Crystal & Symmetry & Case & Functional & Remark & Result & expt. \\
\hline
barium calcium cadmium antimonide BaCaCdSb2 & Cmc21, orthorhombic & (100) surface plane, 9.4 Å film & LDA & - & VBM depth below vacuum 4.0 eV & - \\
silver antimony sulfide (AgSbS2) & Pnma, orthorhombic & (010) surface plane, 9.6 Å film & r2SCAN+D3(BJ)-ATM+SOC & doubtful: it includes the strain energy of another functional's geometry & surface energy σ 0.3 J/m^2 & - \\
cesium gold selenide CsAuSe3 & C2/c, monoclinic & (010) surface plane, 13.1 Å film & HSE06 & - & electron affinity χ 3.4 eV & - \\
titanium gallium germanide Ti4GaGe7 & C2, monoclinic & point defect Si_Ge (site 1 of 5), 1 in 28 & r2SCAN+rVV10+SOC & doubtful: it includes the strain energy of another functional's geometry & substitutional energy -0.1 eV & - \\
FeCo4Ni4 intermetallic & I4/mmm, tetragonal & - & PET-OMat-S (machine-learned potential) & - & second-order elastic constant C44 129.6 GPa; ν_H 0.295; longitudinal wave speed c_L in a polycrystal 5.769 km/s; aggregate shear-wave velocity V_S 3.111 km/s; Θ_D (elastic) 466.5 K & - \\
Zr4NbCN4 & R-3m, rhombohedral & neutral point defect Nb_Zr (next to 6 N), 30-atom cell, from the pure elements & MACE-MPA-0 (machine-learned potential) & - & formation energy 1.4 eV & - \\
Ba2VPO7 & Cm, monoclinic & neutral point defect Ba_i, 33-atom cell & HSE06 & - & calculated widest gap in the density of states around E_F 2.417 eV; calculated energy separation between the highest filled and lowest empty states 2.328 eV; total magnetization of the cell 2 Bohr magnetons; largest on-site spin moment 0.741 Bohr magnetons & - \\
Cs3IrF6 & C2/m & - & HSE06 & - & calculated widest gap in the density of states around E_F 4.678 eV; calculated energy separation between the highest filled and lowest empty states 4.678 eV & - \\
defect chalcopyrite cobalt thiogallate & - & point defect In_Co, 12.5% In & r2SCAN & - & calculated widest gap in the density of states around E_F 1.216 eV; calculated energy separation between the highest filled and lowest empty states 0.000 eV & - \\
lanthanum gold oxide LaAuO3 & P21/m, monoclinic & neutral point defect La_Au, 30-atom cell, from the pure elements & MACE-MPA-0 (machine-learned potential) & - & formation energy -6.6 eV & - \\
TiAuTl intermetallic & F-43m, cubic & - & PET-OMat-S+D3(BJ) (machine-learned potential) & - & longitudinal wave speed c_L in a polycrystal 3.621 km/s; aggregate shear-wave velocity V_S 1.756 km/s; Θ_D (elastic) 212.5 K & - \\
Cd2ZnSe3 & Imm2 & (010) surface, 18.9 Å film & r2SCAN+D3(BJ)-ATM & - & electron affinity χ 4.3 eV & - \\
lanthanum monogermanide (LaGe) & P21/m, monoclinic & - & r2SCAN+D3(BJ) & - & electronic DOS in a window of about ±0.4 eV centered on the Fermi energy 0.736 states/eV per atom & - \\
triclinic La2W2O9 & - & point defect Bi_W (5-fold site), 1 in 4 & HSE06 & - & a 7.077 Å; length of lattice vector b 7.534 Å; cell parameter along the c axis 7.283 Å; average distance from the dopant site to its 5 nearest neighbors 2.047 Å; relative change in mean atomic volume 2.242 % & - \\
Co4Se4Br3Cl & P1 & - & LDA & doubtful: it includes the strain energy of another functional's geometry & excess enthalpy over a mechanical mixture of C2/m CoSeBr and C2/m CoSeCl 2.694 meV per atom & - \\
Sc2Ni3Zn intermetallic & P63/mmc, hexagonal & point defect Mg_Sc, 1 in 12 & r2SCAN & - & a 4.989 Å; cell parameter along the c axis 7.790 Å; average distance from the dopant site to its 16 nearest neighbors 2.903 Å; relative change in mean atomic volume -0.375 % & - \\
lanthanum copper oxide La2Cu2O5 & Pbam, orthorhombic & point defect W_La, 1 in 8 & r2SCAN & doubtful & substitutional energy 3.9 eV & - \\
anticotunnite magnesium silicide & - & point defect Sn_Si, 1 in 16 & r2SCAN & - & substitutional energy 0.0 eV & - \\
Fe2CoNi intermetallic & Pmmm, orthorhombic & - & HISS & - & magnetization M 2.2 Bohr magnetons per atom & - \\
vanadium gallium oxide V3GaO8 & Cm, monoclinic & point defect Ti_V (site 1 of 3), 16.7% Ti & PBEsol+DMFT & - & maximum long-time d-shell magnetic moment in the paramagnetic phase 0.915 Bohr magnetons; largest unscreened (instantaneous) d-shell local moment 1.598 Bohr magnetons & - \\
CdSnO3 & R3c & (11-20) surface, 5.5 Å film & GAM & - & electron affinity χ 4.9 eV & - \\
hafnium molybdenum silicide HfMoSi4 & P4/mmm, tetragonal & (101) surface plane, 12.0 Å film & mBEEF & - & WF 4.9 eV & - \\
NpAu2Si2 & I4/mmm & neutral Au-on-Si antisite, 25-atom cell & PBEsol+D3(BJ)-ATM & - & electronic DOS in a window of about ±0.4 eV centered on the Fermi energy 1.514 states/eV per atom; spin polarization ratio near the Fermi energy 78.57 %; total magnetization of the cell 19.65 Bohr magnetons; largest on-site spin moment 3.638 Bohr magnetons & - \\
InN & F-43m & Re substituting for In, 1 in 16 & HSE06 & doubtful: the moment doesn't fit the electron count, so bands are partly filled on this k-mesh & calculated widest gap in the density of states around E_F 0.579 eV; calculated energy separation between the highest filled and lowest empty states 0.000 eV; total magnetization of the cell 1.75 Bohr magnetons; largest on-site spin moment 1.441 Bohr magnetons & undoped InN (zincblende, F-43m): band gap 0.61 eV (direct) \\